Computed values

Task: estimate the r²SCAN result for monoclinic NbO5P (P21/c).
Answer: static εr 25.5

Task: estimate the r2SCAN+rVV10 result for LiUO5B (P-1).
Answer: static εr 9.1

Q: What does r2SCAN+rVV10 give for NaGeAsTe3 (P3m1)?
A: The static εr is 218.6.

Q: What does r²SCAN give for AgNaSe (P4/nmm)?
A: The static εr is 19.5.